Calculated properties

Compound & System & Functional & Remark & Result \\
\hline
boron-doped wurtzite AlN (6.25% of cation sites) & σ = 0, monodomain, single SQS configuration, Al$_{45}$B$_{3}$N$_{48}$ & r2SCAN+rVV10 & this method missed its lab check & piezoelectric strain constant d$_{33}$ 4.7 pm/V; piezoelectric strain constant d$_{31}$ -1.9 pm/V; piezoelectric strain constant d$_{15}$ -2.0 pm/V; effective thin-film piezoelectric constant d33,f, clamped in plane, along c 3.61 pm/V \\
Ga-Y co-doped wurtzite AlN with 4.17% Ga and 4.17% Y on the cation sites & σ = 0, monodomain, single SQS configuration, Al$_{44}$Ga$_{2}$Y$_{2}$N$_{48}$ & HSE & the same calculation in r2SCAN+rVV10 missed its lab check & piezoelectric strain constant d$_{33}$ 6.1 pm/V; piezoelectric strain constant d$_{31}$ -2.5 pm/V; piezoelectric strain constant d$_{15}$ -3.1 pm/V; effective thin-film piezoelectric constant d33,f, clamped in plane, along c 4.44 pm/V \\
Ga-Gd co-doped wurtzite AlN with 8.33% Ga and 8.33% Gd on the cation sites & σ = 0, monodomain, single SQS configuration, Al$_{40}$Ga$_{4}$Gd$_{4}$N$_{48}$ & HSE & the same calculation in r2SCAN+rVV10 missed its lab check & piezoelectric strain constant d$_{33}$ 6.3 pm/V; piezoelectric strain constant d$_{31}$ -2.6 pm/V; piezoelectric strain constant d$_{15}$ -3.7 pm/V; effective thin-film piezoelectric constant d33,f, clamped in plane, along c 4.48 pm/V \\
polar Pca2₁ ZrO$_{2}$ containing Tm on 18.8% of cation sites together with compensating O-site vacancies on 4.69% of O sites & at zero stress, single quasirandom Zr$_{26}$Tm$_{6}$O$_{61}$ supercell without domain walls, tensor axes: 1 long axis, 3 along P (P = 0 in fluorite) & r2SCAN+rVV10 & not checked against measurements; the polar phase is strongly distorted; functionals disagree widely & piezoelectric strain constant d$_{33}$ 0.1 pm/V; effective thin-film piezoelectric constant d33,f, clamped in plane, along c -0.20 pm/V \\
antimony-doped wurtzite GaN (33.3% of cation sites) & σ = 0, monodomain, single SQS configuration, Ga$_{32}$Sb$_{16}$N$_{48}$ & r²SCAN & the same calculation in r2SCAN+rVV10 missed its lab check; functionals disagree widely & piezoelectric strain constant d$_{33}$ -4.8 pm/V; effective thin-film piezoelectric constant d33,f, clamped in plane, along c -5.57 pm/V \\
polar Pca2₁ ZrO$_{2}$ containing Mn on 9.38% of cation sites together with compensating O-site vacancies on 4.69% of O sites & at zero stress, single quasirandom Zr$_{29}$Mn$_{3}$O$_{61}$ supercell without domain walls, tensor axes: 1 long axis, 3 along P (P = 0 in fluorite) & DFT-LDA & not checked against measurements; a more distorted form of the stress-free polar phase is lower & piezoelectric strain constant d$_{33}$ -1.7 pm/V; piezoelectric strain constant d$_{31}$ 6.6 pm/V; piezoelectric strain constant d$_{32}$ -3.9 pm/V; piezoelectric strain constant d$_{15}$ 5.8 pm/V; piezoelectric strain constant d$_{24}$ 19.7 pm/V; effective thin-film piezoelectric constant d33,f, clamped in plane, along c -1.29 pm/V \\
Ge-doped polar orthorhombic (Pca2_1) Hf$_{0.5}$Zr$_{0.5}$O$_{2}$ with Ge on 6.25% of the cation sites and uncompensated vacancies on 1.56% of the O sites & at zero stress, single quasirandom Hf$_{15}$Zr$_{15}$Ge$_{2}$O$_{63}$ supercell without domain walls, tensor axes: 1 long axis, 3 along P (P = 0 in fluorite) & r²SCAN & not checked against measurements & piezoelectric strain constant d$_{33}$ -2.3 pm/V; piezoelectric strain constant d$_{31}$ -4.5 pm/V; piezoelectric strain constant d$_{32}$ -2.1 pm/V; piezoelectric strain constant d$_{15}$ -6.9 pm/V; piezoelectric strain constant d$_{24}$ 9.7 pm/V; effective thin-film piezoelectric constant d33,f, clamped in plane, along c -4.09 pm/V \\
gallium-doped wurtzite AlN (66.7% of cation sites) & σ = 0, monodomain, single SQS configuration, Ga$_{32}$Al$_{16}$N$_{48}$ & r²SCAN & the same calculation in r2SCAN+rVV10 missed its lab check & piezoelectric strain constant d$_{33}$ 3.0 pm/V; piezoelectric strain constant d$_{31}$ -1.5 pm/V; piezoelectric strain constant d$_{15}$ -2.9 pm/V; effective thin-film piezoelectric constant d33,f, clamped in plane, along c 2.26 pm/V \\
antimony-doped wurtzite GaN (8.33% of cation sites) & σ = 0, monodomain, single SQS configuration, Ga$_{44}$Sb$_{4}$N$_{48}$ & HSE & the same calculation in r2SCAN+rVV10 missed its lab check & piezoelectric strain constant d$_{33}$ 0.8 pm/V; piezoelectric strain constant d$_{31}$ -0.3 pm/V; piezoelectric strain constant d$_{15}$ -3.0 pm/V; effective thin-film piezoelectric constant d33,f, clamped in plane, along c 0.60 pm/V \\
polar Pca2₁ ZrO$_{2}$ containing Fe on 18.8% of cation sites together with compensating O-site vacancies on 4.69% of O sites & at zero stress, single quasirandom Zr$_{26}$Fe$_{6}$O$_{61}$ supercell without domain walls, tensor axes: 1 long axis, 3 along P (P = 0 in fluorite) & HSE & not checked against measurements & piezoelectric strain constant d$_{33}$ -4.7 pm/V; piezoelectric strain constant d$_{31}$ -8.8 pm/V; piezoelectric strain constant d$_{32}$ -2.5 pm/V; piezoelectric strain constant d$_{15}$ -12.0 pm/V; piezoelectric strain constant d$_{24}$ 8.2 pm/V; effective thin-film piezoelectric constant d33,f, clamped in plane, along c -6.67 pm/V \\
wurtzite ZnO with Mg on 25% of the cation sites, with the dopants filling adjacent basal planes in turn & stress-free, Zn36Mg12O48 cell, single domain & GGA-PBEsol & the same calculation in r2SCAN+rVV10 missed its lab check & piezoelectric strain constant d$_{33}$ 13.6 pm/V; piezoelectric strain constant d$_{31}$ -6.3 pm/V; piezoelectric strain constant d$_{15}$ -12.3 pm/V; effective thin-film piezoelectric constant d33,f, clamped in plane, along c 6.96 pm/V \\
Zn-Si co-doped wurtzite AlN with 16.7% Zn and 16.7% Si on the cation sites & σ = 0, monodomain, single SQS configuration, Al$_{32}$Zn$_{8}$Si$_{8}$N$_{48}$ & GGA-PBEsol & the same calculation in r2SCAN+rVV10 missed its lab check & piezoelectric strain constant d$_{33}$ 4.7 pm/V; piezoelectric strain constant d$_{31}$ -2.1 pm/V; piezoelectric strain constant d$_{15}$ -3.4 pm/V; effective thin-film piezoelectric constant d33,f, clamped in plane, along c 3.48 pm/V \\
B-substituted wurtzite AlN (8.33% of all cation sites) with substitution limited to every second c-plane cation layer & Al$_{44}$B$_{4}$N$_{48}$ periodic cell, no epitaxial constraint, relaxed lattice, free of domain walls & r²SCAN & the same calculation in r2SCAN+rVV10 missed its lab check & piezoelectric strain constant d$_{33}$ 4.6 pm/V; piezoelectric strain constant d$_{31}$ -1.8 pm/V; piezoelectric strain constant d$_{15}$ -1.3 pm/V; effective thin-film piezoelectric constant d33,f, clamped in plane, along c 3.55 pm/V \\
wurtzite Al0.67Sc0.33N with Gd on 4.17% of the cation sites & stress-free, one quasi-random Al30Sc16Gd2N48 cell, single domain & DFT-LDA & the same calculation in r2SCAN+rVV10 missed its lab check & piezoelectric strain constant d$_{33}$ 37.0 pm/V; piezoelectric strain constant d$_{31}$ -13.2 pm/V; piezoelectric strain constant d$_{15}$ -2.7 pm/V; effective thin-film piezoelectric constant d33,f, clamped in plane, along c 16.44 pm/V \\
gallium-doped wurtzite Al$_{0.75}$Sc$_{0.25}$N (50% of cation sites) & σ = 0, monodomain, single SQS configuration, Ga$_{24}$Sc$_{12}$Al$_{12}$N$_{48}$ & GGA-PBEsol & the same calculation in r2SCAN+rVV10 missed its lab check & piezoelectric strain constant d$_{33}$ 10.7 pm/V; piezoelectric strain constant d$_{31}$ -4.3 pm/V; piezoelectric strain constant d$_{15}$ -3.5 pm/V; effective thin-film piezoelectric constant d33,f, clamped in plane, along c 6.67 pm/V \\
wurtzite AlN with Be on 12.5% of the cation sites and Ge on 12.5% of the cation sites & stress-free, one quasi-random Al36Be6Ge6N48 cell, single domain & DFT-LDA & the same calculation in r2SCAN+rVV10 missed its lab check & piezoelectric strain constant d$_{33}$ 5.2 pm/V; piezoelectric strain constant d$_{31}$ -2.2 pm/V; piezoelectric strain constant d$_{15}$ -2.9 pm/V; effective thin-film piezoelectric constant d33,f, clamped in plane, along c 3.92 pm/V \\